formula  system  functional  remark  optical relative permittivity parallel to a  optical dielectric constant along the b axis  ε∞ (E ∥ c)
RP Sr3Ti2O7  (001) film at +1% biaxial strain, space group Fmm2, the ideal Ruddlesden-Popper cell's axes a ≤ b  PBEsol  the same calculation in PBEsol on the r2SCAN+rVV10 structure missed its lab check; its symmetry isn't settled  5.48  5.48  5.28
Sn-doped Sr4Ti3O10 (Ruddlesden-Popper phase, 1 Ti replaced per 2 formula units)  C2/m, zero stress, ideal RP cell axes, a ≤ b  LDA  the same calculation in PBEsol on the r2SCAN+rVV10 structure missed its lab check  5.36  5.36  5.21
a (100) superlattice of rutile TiO2 and ZrO2  2 and 1 cation planes in turn, stress-free, space group Pnn2, the ideal rutile cell's axes  LDA  the same calculation in PBEsol on the r2SCAN+rVV10 structure missed its lab check; the rutile cell can't hold a distortion that may lower it  6.38  6.45  7.01
Si-doped rutile TiO2 (1 Si replacing Ti in 8 formula units)  (110) film coherently strained to RuO2, space group P1, ideal rutile axes with a ≤ b  LDA  the same calculation in PBEsol on the r2SCAN+rVV10 structure missed its lab check; for one orientation of the dopants  7.05  7.06  7.86
Ga-doped anatase TiO2 (3 Ga substituting for Ti and 1 interstitial Ga per 16 formula units)  lowest-energy configuration found, zero stress, space group P1, axes of the ideal anatase cell with a ≤ b  PBEsol  the same calculation in PBEsol on the r2SCAN+rVV10 structure missed its lab check  6.07  6.10  5.71
rutile TiO2 with 2 Al for Ti and 1 O vacancy in 8 formula units  lowest arrangement found, (100) film at +2% biaxial strain, space group P1, the ideal rutile cell's axes  PBEsol  the same calculation in PBEsol on the r2SCAN+rVV10 structure missed its lab check  5.39  5.61  6.44
Zr-doped rutile TiO2 (1 Zr replacing Ti in 8 formula units)  (110) film coherently strained to RuO2, space group C2, ideal rutile axes with a ≤ b  LDA  the same calculation in PBEsol on the r2SCAN+rVV10 structure missed its lab check; functionals give different space groups; for one orientation of the dopants  7.28  7.28  8.24
RP Sr4Ti3O10  (001) film at -0.5% biaxial strain, space group Cmce, the ideal Ruddlesden-Popper cell's axes a ≤ b  PBEsol on r2SCAN+rVV10 geometries  this method missed its lab check  5.76  5.76  5.49
SrHfO3 in the perovskite structure with 1 Ga and 1 F substituting for Hf and O, respectively, per 8 f.u.  lowest-energy configuration found, zero stress, space group P1, pseudocubic axes with a ≤ b ≤ c  PBEsol  the same calculation in PBEsol on the r2SCAN+rVV10 structure missed its lab check  4.36  4.37  4.28
rutile-based superlattice of TiO2 and SnO2 layered parallel to the (001) plane  3/3 periodicity in cation planes, stress-free lattice of Amm2 symmetry, a ≤ b taken along the ideal rutile axes  LDA  the same calculation in PBEsol on the r2SCAN+rVV10 structure missed its lab check  5.59  5.59  6.18
rutile TiO2 with 2 Sc for Ti and 2 interstitial H in 8 formula units  lowest arrangement found, stress-free, space group P1, the ideal rutile cell's axes a ≤ b  PBEsol  the same calculation in PBEsol on the r2SCAN+rVV10 structure missed its lab check  5.84  5.85  6.60
periodic (110) heterostructure of alternating SrTiO3 and SrHfO3 perovskite layers  1/1 stacking of cation planes, fully relaxed cell, P21 symmetry, pseudocubic setting a ≤ b  LDA  the same calculation in PBEsol on the r2SCAN+rVV10 structure missed its lab check  5.10  5.13  4.84
rutile TiO2  (111) film at +3% biaxial strain, space group Cc, the ideal rutile cell's axes a ≤ b  LDA  the same calculation in PBEsol on the r2SCAN+rVV10 structure missed its lab check  6.94  6.94  8.71
perovskite phase of BaSnO3  stress-free, space group Pm-3m, pseudocubic axes a ≤ b ≤ c  PBEsol on r2SCAN+rVV10 geometries  this method missed its lab check  4.95  4.95  4.95
rutile TiO2 with 2 Dy_Ti and 1 V_O per 16-f.u. cell  most stable of the configurations tested, unstressed P1 structure, axes as in ideal rutile with a ≤ b  PBEsol on r2SCAN+rVV10 geometries  this method missed its lab check; the rutile cell is partly reconstructed; the rutile cell can't hold a distortion that may lower it  6.27  6.19  7.12
perovskite-type SrHfO3 with 1 Ca on the Hf sublattice and 1 vacancy on the O sublattice per 8 formula units  lowest-energy configuration found, zero stress, space group P1, pseudocubic axes with a ≤ b ≤ c  PBEsol on r2SCAN+rVV10 geometries  this method missed its lab check  4.33  4.29  4.27